Relaxed structures from a DFT study of these cases:
- a 2-atom In cluster on bare RuO2(110)
- a single In adatom on bare RuO2(110)
- a 3-atom In cluster on bare RuO2(110)
- a 4-atom In cluster on bare RuO2(110)
- a 5-atom In cluster on bare RuO2(110)
- a 6-atom In cluster on bare RuO2(110)

They can include metastable forms and reference structures, such as a clean host or a free molecule. Learned potentials proposed many of the starting structures, and made any amorphous part.

A slab (In6O72Ru36, net moment 2.9 μB), relaxed in PBEsol with the first 36 atoms held:
114
Lattice="11.253 0 0 -4.1649 10.4539 0 0 0 27.3" pbc="T T F"
O 0 0 2
O 8.684 1.742 2
O 6.114 3.484 2
O 3.544 5.227 2
O 0.975 6.969 2
O -1.595 8.711 2
O 2.367 0.725 3.229
Ru 4.342 0.871 3.229
Ru 9.968 0.871 3.229
O 6.316 1.017 3.229
O -0.202 2.467 3.229
Ru 1.772 2.613 3.229
Ru 7.399 2.613 3.229
O 3.747 2.759 3.229
O 8.481 4.21 3.229
Ru -0.797 4.356 3.229
Ru 4.829 4.356 3.229
O 1.177 4.502 3.229
O 5.912 5.952 3.229
Ru 2.259 6.098 3.229
Ru 7.886 6.098 3.229
O -1.393 6.244 3.229
O 3.342 7.694 3.229
Ru -0.31 7.84 3.229
Ru 5.316 7.84 3.229
O 7.291 7.986 3.229
O 0.772 9.437 3.229
Ru -2.88 9.582 3.229
Ru 2.747 9.582 3.229
O 4.721 9.728 3.229
O 0 0 4.457
O 8.684 1.742 4.457
O 6.114 3.484 4.457
O 3.544 5.227 4.457
O 0.975 6.969 4.457
O -1.595 8.711 4.457
O 4.328 0.864 5.111
O 1.769 2.612 5.113
O -0.792 4.354 5.114
O 7.885 6.092 5.108
O 5.31 7.83 5.108
O 2.738 9.575 5.109
Ru 3.053 1.74 6.337
Ru 0.493 3.487 6.336
Ru -2.075 5.226 6.321
Ru 6.598 6.963 6.317
Ru 4.025 8.704 6.316
Ru 1.445 10.452 6.32
O 1.956 0.139 6.388
O 6.707 1.596 6.355
Ru 8.679 1.739 6.368
O -0.6 1.881 6.379
O 4.151 3.339 6.38
Ru 6.12 3.474 6.404
O 8.089 3.619 6.371
O 1.579 5.088 6.379
Ru 3.546 5.218 6.402
O 5.515 5.353 6.388
O -0.998 6.834 6.374
Ru 0.97 6.966 6.407
O 2.939 7.098 6.389
O 7.681 8.571 6.366
Ru -1.604 8.712 6.398
O 0.364 8.847 6.387
O 5.109 10.312 6.354
Ru 7.077 10.452 6.394
O 4.329 0.873 7.541
O 1.787 2.625 7.548
O -0.78 4.38 7.542
O 7.881 6.089 7.53
O 5.312 7.831 7.531
O 2.736 9.574 7.526
O 8.66 1.714 8.266
O 6.135 3.434 8.349
O 3.544 5.18 8.331
O 0.949 6.943 8.343
O -1.625 8.7 8.326
O 7.041 10.405 8.326
Ru 7.851 6.08 9.4
Ru 5.292 7.786 9.405
Ru 2.736 9.512 9.395
O 2.351 0.698 9.547
Ru 4.373 0.831 9.486
Ru 9.873 0.804 9.51
Ru 1.731 2.565 9.482
O 8.469 4.223 9.55
Ru -0.853 4.335 9.468
O 5.901 5.92 9.536
O 3.333 7.649 9.515
O 0.779 9.406 9.549
O 4.675 9.64 9.531
O 6.338 0.948 9.633
O -0.253 2.445 9.573
Ru 7.458 2.59 9.56
O 3.735 2.699 9.59
Ru 4.84 4.303 9.557
O 1.148 4.462 9.568
Ru 2.248 6.059 9.552
O -1.452 6.243 9.566
Ru -0.342 7.841 9.563
O 7.247 7.94 9.559
Ru -2.934 9.543 9.554
O 11.176 0.008 10.733
O 6.131 3.408 10.756
O 3.543 5.17 10.836
O 0.945 6.95 10.785
O -1.589 8.759 10.841
O 8.738 1.709 10.974
In 3.054 0.145 11.836
In 2.718 3.606 11.931
In 0.011 5.411 11.911
In -0.511 1.916 11.961
In 6.442 1.625 12.132
In 1.708 1.781 13.991

A slab (In6O72Ru36, net moment 9.1 μB), relaxed in r2SCAN+rVV10 with the first 36 atoms held:
114
Lattice="11.253 0 0 -4.1649 10.4539 0 0 0 27.3" pbc="T T F"
O 0 0 2
O 8.684 1.742 2
O 6.114 3.484 2
O 3.544 5.227 2
O 0.975 6.969 2
O -1.595 8.711 2
O 2.367 0.725 3.229
Ru 4.342 0.871 3.229
Ru 9.968 0.871 3.229
O 6.316 1.017 3.229
O -0.202 2.467 3.229
Ru 1.772 2.613 3.229
Ru 7.399 2.613 3.229
O 3.747 2.759 3.229
O 8.481 4.21 3.229
Ru -0.797 4.356 3.229
Ru 4.829 4.356 3.229
O 1.177 4.502 3.229
O 5.912 5.952 3.229
Ru 2.259 6.098 3.229
Ru 7.886 6.098 3.229
O -1.393 6.244 3.229
O 3.342 7.694 3.229
Ru -0.31 7.84 3.229
Ru 5.316 7.84 3.229
O 7.291 7.986 3.229
O 0.772 9.437 3.229
Ru -2.88 9.582 3.229
Ru 2.747 9.582 3.229
O 4.721 9.728 3.229
O 0 0 4.457
O 8.684 1.742 4.457
O 6.114 3.484 4.457
O 3.544 5.227 4.457
O 0.975 6.969 4.457
O -1.595 8.711 4.457
O 4.336 0.876 5.109
O 1.773 2.615 5.113
O -0.791 4.351 5.109
O 7.884 6.081 5.102
O 5.309 7.829 5.099
O 2.732 9.572 5.102
Ru 5.617 0.004 6.334
Ru -2.075 5.22 6.338
Ru 6.594 6.952 6.322
Ru 4.021 8.7 6.323
O 1.971 0.152 6.389
O 6.719 1.585 6.376
Ru 8.691 1.73 6.419
Ru 3.059 1.753 6.357
O -0.59 1.886 6.392
O 4.146 3.339 6.381
Ru 0.495 3.488 6.357
Ru 6.122 3.472 6.413
O 8.098 3.617 6.398
O 1.566 5.086 6.381
Ru 3.539 5.223 6.409
O 5.515 5.357 6.388
O -1.012 6.827 6.39
Ru 0.964 6.969 6.425
O 2.938 7.108 6.391
O 7.672 8.556 6.359
Ru -1.611 8.715 6.419
O 0.364 8.861 6.406
O 5.11 10.295 6.363
Ru 7.085 10.449 6.379
O 4.352 0.881 7.568
O 1.783 2.636 7.591
O -0.797 4.357 7.574
O 7.861 6.066 7.559
O 5.296 7.804 7.554
O 2.732 9.559 7.558
O 6.118 3.43 8.341
O 3.517 5.196 8.338
O 7.067 10.422 8.279
O 8.699 1.683 8.373
O 0.942 6.95 8.364
O -1.67 8.708 8.364
Ru 7.863 6.059 9.42
Ru 5.267 7.792 9.408
Ru 2.721 9.533 9.416
Ru 4.292 0.768 9.488
Ru 1.717 2.532 9.521
Ru -0.847 4.285 9.487
Ru 4.777 4.253 9.521
Ru 9.982 0.757 9.601
O 6.318 0.945 9.584
Ru 7.419 2.544 9.61
O 3.716 2.667 9.553
O 8.453 4.168 9.626
O 1.131 4.469 9.596
O 5.868 5.878 9.638
Ru 2.217 6.075 9.601
O -1.456 6.215 9.562
O 3.304 7.65 9.617
Ru -0.376 7.824 9.603
O 7.215 7.923 9.597
O 0.745 9.38 9.605
Ru -2.994 9.554 9.597
O 4.692 9.642 9.581
O 2.321 0.676 9.655
O -0.228 2.407 9.677
O -1.719 8.693 10.849
O 8.718 1.626 10.859
O 6.065 3.444 10.94
O 3.55 5.138 10.93
O 0.908 6.94 10.887
O 7.08 10.434 11.053
In 4.962 1.879 11.912
In -0.038 5.393 11.929
In 2.44 3.629 12.031
In 5.635 5.501 12.057
In 10.259 1.718 12.431
In -2.28 10.038 12.491

A slab (In6O72Ru36, net moment 4.6 μB), relaxed in RPBE with the first 36 atoms held:
114
Lattice="11.253 0 0 -4.1649 10.4539 0 0 0 27.3" pbc="T T F"
O 0 0 2
O 8.684 1.742 2
O 6.114 3.484 2
O 3.544 5.227 2
O 0.975 6.969 2
O -1.595 8.711 2
O 2.367 0.725 3.229
Ru 4.342 0.871 3.229
Ru 9.968 0.871 3.229
O 6.316 1.017 3.229
O -0.202 2.467 3.229
Ru 1.772 2.613 3.229
Ru 7.399 2.613 3.229
O 3.747 2.759 3.229
O 8.481 4.21 3.229
Ru -0.797 4.356 3.229
Ru 4.829 4.356 3.229
O 1.177 4.502 3.229
O 5.912 5.952 3.229
Ru 2.259 6.098 3.229
Ru 7.886 6.098 3.229
O -1.393 6.244 3.229
O 3.342 7.694 3.229
Ru -0.31 7.84 3.229
Ru 5.316 7.84 3.229
O 7.291 7.986 3.229
O 0.772 9.437 3.229
Ru -2.88 9.582 3.229
Ru 2.747 9.582 3.229
O 4.721 9.728 3.229
O 0 0 4.457
O 8.684 1.742 4.457
O 6.114 3.484 4.457
O 3.544 5.227 4.457
O 0.975 6.969 4.457
O -1.595 8.711 4.457
O 7.886 6.083 5.146
O 5.307 7.826 5.141
O 2.734 9.575 5.145
O 4.345 0.883 5.152
O 1.779 2.625 5.153
O -0.787 4.364 5.152
Ru 0.003 0.004 6.407
Ru 5.622 0.008 6.405
O 1.977 0.158 6.427
Ru 3.066 1.759 6.417
O -0.587 1.895 6.429
Ru 0.498 3.497 6.419
Ru -2.072 5.227 6.408
Ru 6.598 6.958 6.387
O 7.679 8.566 6.413
Ru 4.025 8.706 6.386
O 5.116 10.306 6.414
O 6.73 1.596 6.453
Ru 8.702 1.734 6.482
O 4.155 3.348 6.453
Ru 6.129 3.477 6.474
O 8.102 3.615 6.462
O 1.572 5.098 6.456
Ru 3.545 5.229 6.473
O 5.519 5.357 6.452
O -1.007 6.844 6.465
Ru 0.965 6.979 6.483
O 2.936 7.11 6.454
Ru -1.612 8.727 6.482
O 0.359 8.863 6.469
O 5.3 7.814 7.644
O 4.353 0.88 7.663
O 1.786 2.637 7.679
O -0.795 4.358 7.67
O 7.869 6.08 7.654
O 2.742 9.569 7.652
O 7.084 10.453 8.327
O 8.735 1.694 8.48
O 6.137 3.446 8.454
O 3.533 5.217 8.45
O 0.944 6.973 8.47
O -1.673 8.748 8.474
Ru 5.286 7.818 9.537
Ru 4.313 0.801 9.646
Ru -0.834 4.311 9.642
Ru 7.862 6.088 9.559
Ru 2.748 9.544 9.552
O 6.329 0.961 9.718
Ru 1.742 2.571 9.664
Ru 7.44 2.552 9.726
O 3.737 2.7 9.684
Ru 4.796 4.278 9.676
O 1.149 4.489 9.722
Ru 2.221 6.081 9.735
O -1.447 6.231 9.694
Ru -0.384 7.85 9.719
O 7.22 7.945 9.736
O 0.771 9.4 9.748
Ru -3.041 9.643 9.747
O 4.712 9.658 9.715
O 2.346 0.725 9.822
Ru 10.077 0.751 9.75
O -0.194 2.446 9.829
O 8.457 4.197 9.756
O 5.887 5.908 9.804
O 3.317 7.665 9.767
O 8.76 1.628 10.98
O 0.877 6.932 11.019
O -1.734 8.739 10.97
O 6.081 3.415 11.113
O 3.533 5.13 11.103
O 7.071 10.435 11.309
In 4.976 1.838 12.198
In -0.042 5.4 12.217
In 2.461 3.631 12.368
In 5.612 5.436 12.404
In 10.038 1.576 12.806
In -2.313 9.813 12.832

A slab (In6O72Ru36, net moment 8.3 μB), relaxed in r2SCAN+rVV10 with the first 36 atoms held:
114
Lattice="11.253 0 0 -4.1649 10.4539 0 0 0 27.3" pbc="T T F"
O 0 0 2
O 8.684 1.742 2
O 6.114 3.484 2
O 3.544 5.227 2
O 0.975 6.969 2
O -1.595 8.711 2
O 2.367 0.725 3.229
Ru 4.342 0.871 3.229
Ru 9.968 0.871 3.229
O 6.316 1.017 3.229
O -0.202 2.467 3.229
Ru 1.772 2.613 3.229
Ru 7.399 2.613 3.229
O 3.747 2.759 3.229
O 8.481 4.21 3.229
Ru -0.797 4.356 3.229
Ru 4.829 4.356 3.229
O 1.177 4.502 3.229
O 5.912 5.952 3.229
Ru 2.259 6.098 3.229
Ru 7.886 6.098 3.229
O -1.393 6.244 3.229
O 3.342 7.694 3.229
Ru -0.31 7.84 3.229
Ru 5.316 7.84 3.229
O 7.291 7.986 3.229
O 0.772 9.437 3.229
Ru -2.88 9.582 3.229
Ru 2.747 9.582 3.229
O 4.721 9.728 3.229
O 0 0 4.457
O 8.684 1.742 4.457
O 6.114 3.484 4.457
O 3.544 5.227 4.457
O 0.975 6.969 4.457
O -1.595 8.711 4.457
O 4.337 0.866 5.104
O 1.77 2.606 5.105
O -0.795 4.353 5.106
O 7.895 6.101 5.105
O 5.316 7.851 5.104
O 2.747 9.592 5.107
Ru 5.624 0.005 6.348
Ru 3.051 1.73 6.339
Ru 0.489 3.476 6.341
Ru -2.071 5.227 6.335
Ru 6.602 6.971 6.327
Ru 4.025 8.726 6.332
O 1.974 0.136 6.39
O 6.701 1.605 6.389
Ru 8.677 1.749 6.42
O -0.601 1.887 6.394
O 4.134 3.335 6.375
Ru 6.107 3.492 6.404
O 8.087 3.637 6.385
O 1.573 5.074 6.369
Ru 3.54 5.227 6.377
O 5.515 5.378 6.364
O -0.985 6.819 6.402
Ru 0.991 6.962 6.427
O 2.955 7.12 6.367
O 7.688 8.563 6.393
Ru -1.587 8.706 6.424
O 0.389 8.85 6.4
O 5.11 10.315 6.397
Ru -4.165 10.452 6.421
O 4.331 0.852 7.57
O 1.755 2.586 7.568
O -0.771 4.363 7.569
O 7.886 6.095 7.562
O 5.313 7.84 7.561
O 2.725 9.601 7.578
O 6.098 3.523 8.336
O 3.536 5.233 8.283
O 8.662 1.761 8.355
O 1.054 6.932 8.382
O -1.572 8.696 8.357
O -4.165 10.452 8.355
Ru 7.884 6.106 9.421
Ru 5.337 7.841 9.414
Ru 4.36 0.866 9.473
Ru 1.774 2.603 9.463
Ru -0.836 4.34 9.463
Ru 2.789 9.502 9.495
O 2.382 0.705 9.604
Ru 9.936 0.851 9.593
O 6.322 1.006 9.588
O -0.232 2.461 9.626
Ru 7.375 2.66 9.586
O 3.741 2.757 9.631
O 8.463 4.23 9.615
Ru 4.811 4.433 9.556
O 1.179 4.463 9.64
Ru 2.345 6.035 9.649
O 5.925 5.989 9.568
O -1.4 6.229 9.561
Ru -0.284 7.783 9.586
O 7.299 7.979 9.593
Ru -2.88 9.569 9.601
O 4.732 9.712 9.602
O 3.397 7.656 9.703
O 0.804 9.405 9.664
O 11.234 -0.001 10.884
O 8.661 1.726 10.901
O 6.011 3.527 10.85
O 1.022 6.916 10.888
O -1.587 8.655 10.894
O 3.573 5.065 11.021
In 7.114 0.648 11.848
In -0.374 9.941 11.941
In 0.631 1.689 11.967
In 4.157 3.189 12.035
In 0.255 5.251 11.957
In 5.038 1.095 14.046

A slab (In6O72Ru36, net moment 5.2 μB), relaxed in RPBE with the first 36 atoms held:
114
Lattice="11.253 0 0 -4.1649 10.4539 0 0 0 27.3" pbc="T T F"
O 0 0 2
O 8.684 1.742 2
O 6.114 3.484 2
O 3.544 5.227 2
O 0.975 6.969 2
O -1.595 8.711 2
O 2.367 0.725 3.229
Ru 4.342 0.871 3.229
Ru 9.968 0.871 3.229
O 6.316 1.017 3.229
O -0.202 2.467 3.229
Ru 1.772 2.613 3.229
Ru 7.399 2.613 3.229
O 3.747 2.759 3.229
O 8.481 4.21 3.229
Ru -0.797 4.356 3.229
Ru 4.829 4.356 3.229
O 1.177 4.502 3.229
O 5.912 5.952 3.229
Ru 2.259 6.098 3.229
Ru 7.886 6.098 3.229
O -1.393 6.244 3.229
O 3.342 7.694 3.229
Ru -0.31 7.84 3.229
Ru 5.316 7.84 3.229
O 7.291 7.986 3.229
O 0.772 9.437 3.229
Ru -2.88 9.582 3.229
Ru 2.747 9.582 3.229
O 4.721 9.728 3.229
O 0 0 4.457
O 8.684 1.742 4.457
O 6.114 3.484 4.457
O 3.544 5.227 4.457
O 0.975 6.969 4.457
O -1.595 8.711 4.457
O 4.341 0.867 5.146
O 1.768 2.607 5.145
O -0.798 4.358 5.149
O 7.896 6.101 5.148
O 5.321 7.848 5.145
O 2.748 9.596 5.148
Ru 5.623 0.002 6.417
O 1.972 0.135 6.45
Ru 3.058 1.732 6.396
O 4.142 3.338 6.433
Ru 0.485 3.483 6.4
O 1.573 5.082 6.427
Ru -2.072 5.228 6.407
Ru 3.543 5.229 6.425
O 5.517 5.37 6.423
Ru 6.605 6.97 6.39
O 2.95 7.118 6.422
Ru 4.026 8.726 6.392
Ru 0 0.002 6.473
O 6.705 1.608 6.457
Ru 8.677 1.749 6.481
O -0.606 1.886 6.454
Ru 6.111 3.489 6.473
O 8.084 3.63 6.452
O -0.983 6.828 6.472
Ru 0.988 6.964 6.489
O 7.693 8.571 6.456
Ru -1.588 8.71 6.487
O 0.382 8.845 6.464
O 5.112 10.321 6.457
O 1.766 2.6 7.65
O 5.315 7.838 7.643
O 4.331 0.852 7.666
O -0.78 4.362 7.673
O 7.887 6.093 7.657
O 2.723 9.59 7.66
O 0.005 0.006 8.443
O 3.542 5.231 8.36
O 8.661 1.763 8.461
O 6.109 3.508 8.46
O 1.038 6.936 8.486
O -1.57 8.716 8.467
Ru 5.34 7.83 9.539
Ru 4.356 0.878 9.637
Ru 1.761 2.602 9.551
Ru -0.813 4.354 9.624
Ru 7.886 6.106 9.561
Ru 2.783 9.517 9.644
O 2.364 0.728 9.75
Ru 9.95 0.842 9.703
O 3.721 2.749 9.744
Ru 7.381 2.655 9.736
Ru 4.773 4.417 9.7
O 5.931 5.972 9.707
O -1.401 6.245 9.727
Ru -0.272 7.821 9.724
O 7.302 7.98 9.706
Ru -2.891 9.584 9.736
O 4.735 9.699 9.689
O 6.32 1.005 9.761
O -0.221 2.474 9.791
O 8.489 4.233 9.766
O 1.18 4.458 9.783
Ru 2.362 6.021 9.779
O 3.391 7.68 9.804
O 0.809 9.43 9.778
O 11.224 0.006 11.025
O 6.017 3.537 10.99
O 1.029 6.908 11.001
O 8.675 1.676 11.145
O -1.574 8.714 11.055
O 3.605 5.136 11.216
In 7.062 0.482 12.103
In -0.649 10.201 12.24
In 0.194 5.406 12.34
In 4.311 3.429 12.486
In -0.522 1.591 12.575
In 5.04 1.111 14.519
